compound & system & method & remark & result \\
\hline
clean (10$\bar{1}$0) surface of AlN & reaction In (adatom) + Al (top layer) → In (top layer) + Al (adatom) (incorporation of an adatom), in-plane supercell area 1.23 nm² & r2SCAN+rVV10 & includes a rearrangement of the surface & average bond length between In in the topmost layer and the host atoms 2.51 Å \\
polar orthorhombic (Pca21) ZrO2 with Y on 3.12% of the cation sites and V on 3.12% of the cation sites & stress-free, one quasi-random Zr30YVO64 cell, single domain, axis 1 the long one and 3 along the polarization as counted from fluorite & HSE06 hybrid DFT & not checked against measurements & e$_{33}$ -1.52 C/m²; e$_{31}$ -2.39 C/m²; e$_{32}$ -1.86 C/m²; e$_{15}$ -0.49 C/m²; e$_{24}$ 0.64 C/m² \\